DFT results

Cd4Mn2O7 in No. 64 by PBE+U → largest local spin magnetic moment μ_spin 3.790 Bohr magnetons
Ba5Cr2BiO10 in No. 139 by r2SCAN → largest local spin magnetic moment μ_spin 2.460 Bohr magnetons
NaFeAsO4 in No. 148 by r2SCAN → largest local spin magnetic moment μ_spin 3.660 Bohr magnetons
CoO in No. 119 by PBE → largest local spin magnetic moment μ_spin 2.140 Bohr magnetons [experiment: CoO (rock salt, Fm-3m): ordered moment 3.8 μB (for Co)]
H4MnO2Br2 in C2/m, +2% uniaxial strain along [010] by r²SCAN+rVV10 (remark: not the ground state) → largest local spin magnetic moment μ_spin 4.540 Bohr magnetons
FeB2N3 in No. 155 by r2SCAN → largest local spin magnetic moment μ_spin 1.771 Bohr magnetons
Lu2Fe21B6 in Fm-3m by PBE → largest local spin magnetic moment μ_spin 2.570 Bohr magnetons
EuRe6Fe6 in No. 71 by PBE+U → largest local spin magnetic moment μ_spin 6.630 Bohr magnetons
CaEuAl8 in No. 65 by r2SCAN → largest local spin magnetic moment μ_spin 6.514 Bohr magnetons
Mg3Mn3B4O12 in No. 146 by r2SCAN → largest local spin magnetic moment μ_spin 4.540 Bohr magnetons
Ba2VNbO6 in No. 123 by PBE (remark: doubtful) → largest local spin magnetic moment μ_spin 1.350 Bohr magnetons
RbCoPBr in No. 9 by r2SCAN → largest local spin magnetic moment μ_spin 1.753 Bohr magnetons